Calculated properties

The band of the rock of CH3 bonded to N (the 2nd highest in wavenumber of 4 such; one mode per cell) at the reacting site after the step SiMe3(NMe2) → SiMe3* + NMe2* on bare Mo(110) surface (cell covering 1.1 square nanometres) was studied in rev-vdW-DF2 (remark: such values missed their lab check in r2SCAN+rVV10; the product may have lower forms), where its band position (harmonic approximation) equals 1090 cm^-1. Within r2SCAN+rVV10, the band of the Si-H stretch of SiH bonded to Cl and two Si (one mode per cell) at the reacting site before the step Cl* + H* → HCl(g) (with one atom from each of two neighbouring top atoms that aren't dimerised (SiH-Cl and SiH-H); each site atom also has an outer H) on (001) face of silicon (2×1 structure, rest of the surface covered with H) (cell covering 2.4 square nanometres) (remark: not checked against measurements) is found to have an I_IR per cell (E ⊥ surface) of 0.3 km/mol. A Zn atom (bonded to 4 O; 3.53 Å from the defect) at an O vacancy (charge 0; the missing O was bonded to 3 In; nearest metals In at 1.7 Å, In at 2.0 Å, In at 2.3 Å, Ga at 3.0 Å and Ga at 3.5 Å) in non-crystalline In–Ga–Zn oxide with [In]:[Ga]:[Zn] = 3:2:1 was studied in LAK on r2SCAN geometries (remark: such values missed their lab check; a learned potential made the glass; the sign means little, as η is near 1), where its ⁶⁷Zn quadrupolar coupling constant C_Q equals -7.4 MHz. Within r²SCAN, a Be substitutional on C in titanium carbide (Fm-3m, No. 225) (chemical potentials bounded by the elemental phases or spontaneous vacancy formation, competing compounds not considered) (remark: not checked against measurements) is found to have a Be impurity formation energy in the Ti-rich limit, referenced to bulk Be of 2.27 eV and a Be impurity formation energy in the C-rich limit, referenced to bulk Be of 3.07 eV. polar Pca2₁ Hf₀.₂₅Zr₀.₇₅O₂ containing Mg on 6.25% of cation sites together with compensating O-site vacancies on 3.12% of O sites (σ = 0, Zr₂₃Hf₇Mg₂O₆₂ SQS (one configuration), homogeneous P reversal through Pbcm, O anions traversing the metal planes) was studied in PBEsol (remark: not checked against measurements), where its polarization switching barrier equals 146.7 meV per formula unit, its energy of the switched state relative to the initial state, with the dopant sites unchanged equals 15.6 meV per formula unit and its c-axis spontaneous polarization, half the polarization change on switching equals 68.8 μC/cm2. The reaction N2H4 → NH2* + NH2* (dissociative adsorption) on bare Re(0001) surface (cell cross-section 1.05 nm² parallel to the surface) was studied in transition-state theory on RPBE//r2SCAN+rVV10 (remark: r2SCAN+rVV10 missed its lab check on barriers), where its log10 k (s⁻¹) for barrier crossing from the adsorbed state, 100 °C equals 10.3, its log10 k (s⁻¹) for barrier crossing from the adsorbed state, 200 °C equals 10.9, its log10 k (s⁻¹) for barrier crossing from the adsorbed state, 300 °C equals 11.3 and its log10 k (s⁻¹) for barrier crossing from the adsorbed state, 400 °C equals 11.6. rock-salt MgO with 2 Ti and 4 Li on Mg sites in a 16-formula-unit supercell (lowest-energy configuration located, stress-free, space-group symmetry C2/m, a_pc ≤ b_pc ≤ c_pc, clamped single domain at 0 K) was studied in PBEsol (remark: not checked against measurements; r2SCAN+rVV10 misses the rise in permittivity seen in real (Be,Mg)O films), where its effective dielectric constant along the c axis over a ±1 MV/cm field range equals 16.5, its induced polarisation along the c axis at 1 MV/cm equals 1.38 μC/cm2 and its energy storage density at 1 MV/cm along c equals 0.69 J/cm³. Within r2SCAN on HSE06 geometries, a Pt substitutional on Si in 4H-silicon carbide (4H polytype, charge -2, spin 1, on the hexagonal site of Si, about C3v symmetry, nucleus: C with 4 Si at 1.87 to 1.90 Å, 4.78 Å from the atom with the most spin, mean of 6 alike) (remark: the ground state is unsure) is found to have a N↑ − N↓ in the atom's Voronoi cell of 0.028 electrons. An As substitutional on Te in sphalerite zinc telluride (charge state -1, free-carrier scattering neglected) was studied in PBEsol (partly with r2SCAN force constants) + T-matrix and Boltzmann transport (remark: the same calculation in r2SCAN missed its lab check on dopants that give free carriers; the defect's scattering is probably a little low), where its lattice thermal conductivity at 300 K for a defect concentration of 1 × 10¹⁷ cm⁻³ equals 21.6 W/mK, its 300 K lattice thermal conductivity at a defect density of 1E18 cm-3 equals 21.6 W/mK, its phonon thermal conductivity at 300 K and a defect density of 1 × 10¹⁹ cm⁻³ equals 21.3 W/mK, its lattice thermal conductivity κ_L (300 K, 1e20 defects/cm³) equals 19.4 W/mK and its lattice thermal conductivity at 300 K for a defect concentration of 1 × 10²¹ cm⁻³ equals 11.3 W/mK. The P self-interstitial in zinc-blende gallium phosphide (net magnetization 1 μB (q = 0), 0 μB (q = -1)) was studied in HSE06, where its (0/-) level relative to the valence band maximum equals 1.26 eV and its (0/-) level's depth below the conduction band minimum equals 0.99 eV. the aqueous Hf–O cleavage intermediate of Hf(OH)₃-OHf(OH)₃ (cluster model for HfO₂) with H₃PO₄ as the attacking reagent (6 further explicit waters, etchant at 1 mol/L, a path on which the metal first binds the new group; at this point: with the bond whole and a new group other than water on the metal) was studied in ωB97M-V/SMD//B3LYP-D4, where its Hf–O(leaving group) Wiberg bond index equals 0.53, its net atomic charge of the hafnium centre from intrinsic atomic orbitals equals 1.73 e and its IAO charge q(O) of the leaving atom equals -0.79 e. Within HSE06-D3(BJ)//r2SCAN+rVV10 with a CCSD(T) cluster correction, the etch step (*Ge)SiH2F → *GeH + SiHF(g) (SiHF leaving) on H-terminated Ge(111) (one H per surface Ge atom) (computational cell spanning 1.25 nm² in the surface plane) (remark: r2SCAN+rVV10 missed its lab check on desorption) is found to have a reaction energy to separated products of 2.52 eV.